DFT results

CaF2-type CoSi₂, nickel incorporated on the cobalt sublattice (Ni_Co), sublattice concentration 1/8; DFT-PBE; average DOS within approximately ±0.4 eV of the Fermi level 0.321 states/eV per atom
Ni₃Sn (space group #59); DFT (LDA) (remark: doubtful); average DOS within approximately ±0.2 eV of the Fermi level 0.639 states/eV per atom
L10 FePt; DFT-PBEsol; a-axis length 2.683 angstrom; c lattice constant 3.721 angstrom; calculated density 15.56 g/cm³; average nearest-neighbour interatomic distance 2.657 angstrom; separation of the closest pair of atoms 2.657 angstrom; vs observed: a = 2.719, c = 3.722 Å (ordered FePt, small tetragonal cell); FePt (tetraferroplatinum, tetragonal, P4/mmm): density 15.16 g/cm³
ordered CsIn₀.₅Al₀.₅Br₂Cl (space group #139), (100) surface plane, film thickness 15.8 Å; DFT-PBEsol (remark: doubtful: the cells may differ in a second way, such as a distortion that only some of them made, so their differences needn't come from the stated change); average nearest-neighbour interatomic distance 2.658 angstrom; extent of the slab's atomic coordinates along the surface normal 19.09 angstrom; separation of the closest pair of atoms 2.168 angstrom
GaSe, two-dimensional structure; PBE+D3; ionization potential (IP) 5.77 eV
Mg2Zn4S5Se (space group P3m1); DFT-PBE; a-axis length 3.933 angstrom; c lattice constant 19.41 angstrom
15R-ZnS, (112̄0) surface plane, film thickness 7.7 Å; DFT-PBE; ionization potential (IP) 6.18 eV; vs observed: ZnS (phase not stated): ionisation energy 7.5 eV (photothreshold)
Sc₅InN₆ (space group #12), (100) surface plane, film thickness 4.8 Å; DFT-PBE; specific surface energy 2.90 J/m2
PbBi, (010)-oriented slab, around 13 Å in thickness, indices relative to the ordered structure's axes, outermost Pb exchanged for In; DFT-PBEsol; average DOS within approximately ±0.2 eV of the Fermi level 0.529 states/eV per atom
AuSn₂ (space group #139), (001) surface plane, film thickness 19.4 Å; DFT-PBEsol; average DOS within approximately ±0.2 eV of the Fermi level 0.385 states/eV per atom
ordered InP₀.₅As₀.₅ (space group #122), (110) surface plane, film thickness 17.2 Å; DFT-PBE; specific surface energy 0.52 J/m2
Ga3Al5Sb8 (space group Cm); PET-OMat-S+D3(BJ) (machine-learned potential); Debye temperature from elastic constants 266.0 K
ordered HfTa₀.₅Nb₀.₅C₂ (space group #12), (010) surface plane, film thickness 4.8 Å; DFT-r2SCAN; average DOS within approximately ±0.2 eV of the Fermi level 0.476 states/eV per atom
WSSe (space group #6), neutral vacant selenium site (Va_Se) (site 4 of 4), 24 atoms/cell; PBE+D3(BJ); average nearest-neighbor outward relaxation at the defect site -0.067 angstrom; maximum atomic displacement in the host lattice 0.104 angstrom
CeLaH4 (space group R-3m); PET-OMat-S (machine-learned potential); bulk modulus B 57 GPa
IrCo₂Ga₃ (space group #123), (110) surface plane, film thickness 8.3 Å; DFT-PBEsol; specific surface energy 1.61 J/m2